Task: estimate the SCC-DFTB (tight binding) result for the neutral Si self-interstitial in silicon (Si) (54-atom simulation cell).
Answer: calculated max. energy gap near E_F 1.270 eV and calculated gap between the highest occupied and lowest unoccupied levels 0.000 eV
Experimentally, undoped Si (diamond, Fd-3m) has a band gap of 1.11 eV (298 K).

Q: What does TPSS give for an ultrathin sheet of Zn2PBr [P3m1, no. 156] (3L) (remark: doubtful)?
A: The WF is 3.79 eV.

Q: What does DFT-PBE give for Au on the Pt site in orthorhombic platinum silicide [Pnma, no. 62] (substituted fraction x = 1/16)?
A: The substitution energy E_sub is 1.82 eV.

Task: estimate the DFT (r2SCAN) result for hexagonal close-packed iridium.
Answer: DOS within ~0.4 eV of E_F 1.186 states/eV per atom

Task: estimate the DFT-PBE result for the (001) surface of AgCuF4 [P21/c] (10.6 Å film) (remark: doubtful: it includes the strain energy of another functional's geometry).
Answer: E_surf 0.07 J/m^2

Task: estimate the DFT (r2SCAN) result for the (001) face of Mo2CoS4 [C2/m, no. 12] (10.8 Å thick layer) (remark: doubtful: it includes the strain energy of another functional's geometry).
Answer: E_surf 2.08 J/m^2

Task: estimate the MACE-MPA-0 (machine-learned potential) result for the (110) face of TiWRuCu [P4mm, no. 99] (8.8 Å thick layer).
Answer: E_surf 1.84 J/m^2

Task: estimate the PBE+D3(BJ) result for Cl on the S site (site 1 of 3) in ordered Bi2S1.5Te1.5 [Cm, no. 8] (substituted fraction x = 1/9).
Answer: unit cell dimension a 7.326 angstrom, b-axis lattice constant 4.259 angstrom, length of lattice vector c 19.09 angstrom, average distance from the dopant site to its 6 nearest neighbors 3.106 angstrom and relative change in volume per atom 0.903 %

Q: What does DFT-PBE give for CsRbO6Cl2 [R3m]?
A: The elastic constant C44 is 6.22 GPa, the ω_max(Γ) of the simulation cell is 898.6 cm⁻¹, the excess enthalpy over a mechanical mixture of R3m RbO3Cl and R3m CsO3Cl is 2.811 meV per atom, the VRH Poisson's ratio is 0.280, the polycrystalline longitudinal elastic wave velocity v_l is 2.218 km/s and the polycrystalline shear wave velocity is 1.227 km/s.

Q: What does DFT (r2SCAN) give for Y2InGaAl2N6 [P1]?
A: The reciprocal of the direction-averaged inverse hole effective mass is 1.472 mₑ and the excess enthalpy over a mechanical mixture of Cm YGaAlN3 and Cm YInAlN3 is -2.024 meV per atom.

Task: estimate the DFT (r2SCAN) result for Ca on the Y site in ordered YSc0.5Ga0.5N2 [R-3m, no. 166] (12.5% Ca doping).
Answer: unit cell dimension a 3.306 angstrom, length of lattice vector c 31.70 angstrom, average distance from the dopant site to its 6 nearest neighbors 2.429 angstrom and relative change in volume per atom -0.047 %

Q: What does rigid-ion Morse (force field) give for the (010) surface of Mg3ZnO4 [C2/m] (7.5 Å film)?
A: The E_surf is 2.00 J/m^2.

Q: What does PET-OMAD-S (machine-learned potential) give for the (001) surface of beta-SbO2 [C2/c] (11.7 Å film)?
A: The E_surf is 1.26 J/m^2.

Q: What does DFT-PBEsol give for the (110) face of LiMgPdHg [F-43m, no. 216] (4.6 Å thick layer) (remark: doubtful: it includes the strain energy of another functional's geometry)?
A: The E_surf is 0.90 J/m^2.

Task: estimate the BLYP result for the (001) surface of monoclinic HfO2 [P21/c] (10.3 Å film).
Answer: ionization energy 6.93 eV

Q: What does DFT (LDA) give for the neutral S vacancy (site 1 of 3) in ordered SnS1.5Se0.5 [P3m1, no. 156] (24-atom simulation cell)?
A: The calculated max. energy gap near E_F is 0.294 eV and the calculated gap between the highest occupied and lowest unoccupied levels is 0.294 eV.

Q: What does DFT-PBEsol give for Ga2NAs [R3m, no. 160]?
A: The unit cell dimension a is 3.576 angstrom and the length of lattice vector c is 18.06 angstrom.

Task: estimate the DFT-PBEsol result for Al substituting for Sn in SnPb2Se2Te [C2/m] (1 in 5).
Answer: unit cell dimension a 7.489 angstrom, b-axis lattice constant 13.05 angstrom, length of lattice vector c 4.318 angstrom, average distance from the dopant site to its 6 nearest neighbors 2.728 angstrom and relative change in volume per atom -1.404 %

Task: estimate the AM05 result for N on the O site (next to 2 Hf) in GeHf2O6 [C222, no. 21] (16.7% N doping).
Answer: M_tot per cell 1 Bohr magnetons and max. atomic spin moment m_s 0.604 Bohr magnetons

Task: estimate the r²SCAN+rVV10 result for the (10-10) face of iron palladium (FePd) [P6_3/mmc, no. 194] (7.0 Å thick layer).
Answer: WF 4.91 eV

Q: What does DFT-PBEsol give for the (11-20) face of InBP2 [R3m, no. 160] (7.3 Å thick layer)?
A: The EA is 4.47 eV.

Task: estimate the DFT (LDA) result for an ultrathin sheet of brucite H2MgO2 [P-3m1, no. 164] (2L).
Answer: EA 0.71 eV

Q: What does HSE06@PBE give for an ultrathin sheet of ordered In0.5Ga0.5Se [Pm, no. 6] (1-layer)?
A: The EA is 3.88 eV.

Q: What does DFT-PBE give for Bi on the Ge site (next to 6 Li) in Li2SrHfGe2 [P-62m, no. 189] (substituted fraction x = 1/12)?
A: The unit cell dimension a is 6.929 angstrom, the length of lattice vector c is 8.972 angstrom, the average distance from the dopant site to its 6 nearest neighbors is 2.802 angstrom and the relative change in volume per atom is 1.308 %.

Q: What does DFT-PBE give for the (11-20) face of ordered Mg0.25Zn0.75S0.5Te0.5 [P3m1, no. 156] (8.3 Å thick layer)?
A: The ionization energy is 5.47 eV.

Q: What does DFT-PBE give for Bi on the Se site in CdBeSeTe [P3m1, no. 156] (substituted fraction x = 1/9) (remark: doubtful: the moment doesn't fit the electron count, so bands are partly filled on this k-mesh)?
A: The M_tot per cell is 0.750 Bohr magnetons and the max. atomic spin moment m_s is 0.082 Bohr magnetons.

Q: What does PW91 give for the (110) face of niobium carbide (NbC) [F-43m, no. 216] (6.8 Å thick layer) (remark: doubtful: it includes the strain energy of another functional's geometry)?
A: The E_surf is 1.91 J/m^2.
Measurements on NbC (Fm-3m) find a mean surface energy of 2.35 J/m².

Q: What does DFT-PBE give for Pt on the Pd site in delta-Pd2Al3 (substituted fraction x = 1/12)?
A: The DOS within ~0.4 eV of E_F is 0.243 states/eV per atom.

Q: What does DFT-PBEsol give for ordered Hf0.5Ti0.5S2 [Cmmm, no. 65]?
A: The volume is 20.6 Å^3/atom.

Q: What does hybrid DFT (HSE06) give for Ga substituting for Sn in a sheet of SnAsSe3 (1 in 6) (remark: doubtful: the step to a band edge, which was taken from another method's bands, may not hold here)?
A: The WF is 4.80 eV.

Q: What does PET-MAD-S 1.6+D3(BJ) (machine-learned potential) give for ZrSnSSe3 [Cm, no. 8]?
A: The heat of formation is -1.05 eV atom⁻¹.

Task: estimate the PET-OMat-S+D3(BJ) (machine-learned potential) result for InSb3Se3Te3 [Pm, no. 6].
Answer: K_0 40 GPa